Computed values

| crystal | space group | theory | magnetic moment [μB/atom] |
|---|---|---|---|
| monoclinic Fe4Gd3O12Y | Pm | r2SCAN+U | 0.35 |
| tetragonal B2CCo2NY2 | P4mm | r2SCAN | 0.00 |
| orthorhombic Bi2Pt2Y7 | Imm2 | r2SCAN | 0.00 |
| tetragonal Co3Ni4V | I4/mmm | r2SCAN | 0.82 |